Simulation summary

Calculations on a single H atom interacting with a perfect free-standing monolayer of 1H-WS₂ (at the transition state for passing through) with r2SCAN+rVV10 (remark: bonds of the sheet break open) yield an ω_max of the guest (harmonic, fixed sheet) of 1524 cm-1, a 2nd highest harmonic wavenumber of the guest with the sheet frozen of 1024 cm-1 and a 3rd largest harmonic wavenumber of the guest, substrate held fixed, imaginary frequencies negative of -468 cm-1.
Calculations on SiH₄* → SiH₃* + H* on Co/Si-terminated CoSi(100) with 2.6 acac per nm² (1.56 nm² cell, acac: acetylacetonate) with harmonic transition-state theory on optB88-vdW//rev-vdW-DF2 (remark: the same calculation in rev-vdW-DF2 missed its lab check on clean surfaces' barriers; the barrier may be too high, as the path starts above the reactants' lowest state) yield a log10 of the forward rate constant in s⁻¹ at 200 °C of 6.9, a log10 of the forward rate constant in s⁻¹ at 300 °C of 7.9, a log10 of the forward rate constant in s⁻¹ at 400 °C of 8.6 and a log₁₀(k_−1/s⁻¹), reverse step, per site with θ = 1 for each reacting adsorbate, T = 300 °C of 13.1.
Calculations on an ordered monolayer of the alkyne C12H5F17 (R-C≡CH → RCC* + ½ H2, R = 1H,1H,2H,2H-perfluorodecyl) on bare Ta(110) (2.61 molecules per nm², 1 per cell) with r2SCAN+rVV10 on rev-vdW-DF2 geometries (remark: this kind of calculation missed its lab check; such changes were mostly too negative) yield a work function shift ΔΦ on coating of -0.19 eV.
With PBEsol on HSE06 geometries, we obtain for an Os_Ga center in β-gallia (charge +2, spin 3/2, on the Ga site with 6 O at a mean 2.00 Å, about Cs symmetry) a N↑ − N↓ summed over all Ga atoms of 0.10 electrons, a N↑ − N↓ summed over all O atoms of 1.03 electrons and a N↑ − N↓ summed over all Os atoms of 1.86 electrons.
Calculations on a Ga atom (bonded to 3 O at 1.88 to 2.06 Å and 1 Zn at 2.38 Å; 1.7 Å from the defect's centre; 2.2 Å into the amorphous InGaZn4O7 from the interface) at an O vacancy (charge 0; 1.0 Å into the amorphous InGaZn4O7 from the interface) in a stack of amorphous Al2O3 on amorphous InGaZn4O7 with PBEsol ΔSCF on HSE06 geometries (remark: atoms' shifts narrowly missed their lab check; one small model of the interface; includes a wider rearrangement of the stack; atoms move off their sites) yield a XPS binding-energy shift of Ga 2p from the same atom's defect-free value of -0.62 eV, a Ga 2p core-level shift in the initial-state approximation, with respect to the same atom in the absence of the defect of -0.08 eV and a core-hole screening contribution to the Ga 2p shift with respect to the same atom in the absence of the defect of -0.54 eV.
Calculations on an O atom (bonded to 2 Ga and 1 Zn at 1.87 to 1.98 Å) in a-Ga-Zn-O (cation ratio Ga:Zn = 1:2) (defect-free, quenched sample 4) with LAK on r2SCAN geometries (remark: such values missed their lab check; a learned potential made the glass) yield a ¹⁷O quadrupolar coupling constant C_Q of 3.49 MHz.
Calculations on a shorted capacitor of wurtzite ZnO (0001) between RhAl(110) electrodes (8 cation planes thick, CsCl-type RhAl strained to fit the film, abrupt single-domain model) with PBEsol with a finer k-mesh on r2SCAN+rVV10 geometries (remark: the same calculation in r2SCAN+rVV10 missed its lab check; the electrode is strained by up to 6.0%; carriers spilled into the film in r2SCAN+rVV10, so barriers and fields reflect a pinned band edge, not the interface; includes any change in the interface's bonding) yield a change in electron barrier height on polarisation reversal (pointing away from the electrode minus towards it) of -1.00 eV.
With r2SCAN on HSE06 geometries, we obtain for an Al_Si center in zircon-type ZrSiO₄ (charge 0, spin 1/2, about Cs symmetry, nucleus: O with 1 Al at 1.82 Å and 2 Zr at 2.22 to 2.36 Å, with the most spin) (remark: a lower, rearranged state exists; in a test radical the isotropic part was over 25% off the all-electron value) an a_iso(¹⁷O) of -81.4 MHz and an anisotropic part b of the ¹⁷O hyperfine interaction (A∥ = a_iso + 2b) of -104 MHz.
With r2SCAN, we obtain for an As_Si-Zr_Si pair in α-quartz silicon(IV) oxide in P3₂21 (net spin 1 μB at charge 0 and 0 μB at charge -1) (remark: one charge is never the lowest (negative U); from an extrapolated curve; such barriers missed their lab check, and real ones can be far lower) a classical barrier to hole trapping by the defect in charge state -1, from configuration-coordinate curves of 0.51 eV.
Calculations on Feᵢ diffusion in C-type yttrium(III) oxide (path: the lowest for long-range travel, charge +3) with HSE06 (remark: not checked against measurements) yield a migration barrier of 1.53 eV and a migration volume (positive if pressure raises the barrier) of -2.3 Å^3.
With r2SCAN, we obtain for an In atom (with a share of the trapped electrons; neighbours O at 2.18 and 2.19 Å; nearest metal Zn at 3.06 Å; 3.56 Å from the defect) at interstitial H (charge -1; as a hydroxyl; nearest metals Zn at 2.4 Å, In at 2.5 Å, Zn at 2.6 Å, Zn at 3.0 Å and In at 3.0 Å) in amorphous 2:1:2 indium-gallium-zinc oxide (remark: such values missed their lab check, which had only other elements; a learned potential made the glass; it may ionize in a larger cell; metals trap two of the electrons, and in HSE06 such forms are almost never as stable as charge +1; includes a lasting rearrangement of the glass) a ¹¹⁵In nuclear quadrupole coupling constant (C_Q) of 346 MHz and a quadrupolar asymmetry parameter η_Q of 0.44.
With r2SCAN, we obtain for an O atom (bonded to 1 In, 1 Ga and 2 Zn; 3.70 Å from the defect) at an O vacancy (charge 0; the missing O was bonded to 1 Ga and 3 Zn; nearest metals Zn at 1.7 Å, Zn at 1.7 Å, Zn at 1.9 Å, Ga at 2.1 Å and Ga at 3.3 Å) in amorphous 1:3:6 indium-gallium-zinc oxide (remark: such values missed their lab check; a learned potential made the glass) a ¹⁷O quadrupolar coupling constant C_Q of 3.07 MHz and a quadrupolar asymmetry parameter η_Q of 0.57.
Calculations on the reaction ScCp3* → Sc(cyclo[CCHCHCHCH])Cp2* + H* on Al/Sc-terminated Al3Sc(111) precovered with 15.3 Al per nm² (2.03 nm² cell) with rev-vdW-DF2 (remark: this method missed its lab check on clean surfaces' barriers; the surface itself rearranges; the barrier may be too high, as the path starts above the reactants' lowest state; a lower path, on which other bonds change too, may exist; the barrier may be too low, as DFT didn't follow the whole path) yield an activation energy from the adsorbed reactant of 0.95 eV.
With DD-PBE0 on HSE06 geometries, we obtain for a Tc_Ti center in antiferrodistortive strontium titanium oxide (charge +1, spin 1, about C1 symmetry, nucleus: Ti with 6 O at 1.89 to 2.01 Å, 3.91 Å from the atom with the most spin) (remark: not checked against measurements; some of the distortion may be the host's own) a C_Q(⁴⁷Ti) of -4.24 MHz.
Calculations on a Sc_Si-Oᵢ pair in 4H-carborundum in P6₃mc (4H polytype, charge 0, spin 1/2, on the quasi-cubic site of Si, about Cs symmetry, nucleus: C with 4 Si at 1.88 to 1.89 Å, 2.87 Å from the atom with the most spin, mean of 2 alike) with DD-PBE0 on HSE06 geometries yield a ¹³C Fermi contact term a of 19.8 MHz, an anisotropic ¹³C HFC A_aniso (A∥ = A_iso + 2A_aniso) of 4.77 MHz and a site spin magnetisation (Voronoi-cell integration) of 0.044 electrons.
With r2SCAN+rVV10, we obtain for wurtzite Al0.75Sc0.25N with Zr on 6.25% of the cation sites and compensating vacancies on 2.08% of the cation sites ((0001) film at 0% biaxial strain, one quasi-random Al32Sc12Zr3N48 cell, lowest unconstrained path found for polarization reversal in 48 formula units) a transition-state cell volume normalized per cation site of 22.85 Å^3, a lattice parameter ratio c/a of the transition-state structure of 1.501 and a calculated band-gap energy (at the transition state) of 2.72 eV.